Computed values

Calculations on Mo2RuAl [Immm] with r2SCAN meta-GGA yield a K_0 of 246 GPa.

With r2SCAN+rVV10, we obtain for Sr2NiPt [R3m] a K_0 of 32 GPa.

Calculations on RuIr3Ga4 [Pmmm] with r2SCAN meta-GGA yield a K_0 of 243 GPa.

Calculations on TiCu2Au [Fm-3m] with r2SCAN meta-GGA yield a K_0 of 169 GPa.

With r2SCAN+rVV10, we obtain for CsMnSe2 [C2/c] a K_0 of 16 GPa.

Calculations on ordered Mg0.75Zn0.25Te [P-43m] with r2SCAN+rVV10 yield a K_0 of 42 GPa.

Calculations on ordered LaAs0.25P0.75 [Cmmm] with r2SCAN+rVV10 yield a K_0 of 76 GPa.

Calculations on Y2Ir3PtSi4 [P-4m2] with r2SCAN meta-GGA yield a K_0 of 188 GPa.